First-principles data

Formula; Symmetry; Method; E_form [eV atom⁻¹]
VTaS5; Pm, no. 6; DFT (PBE); -0.49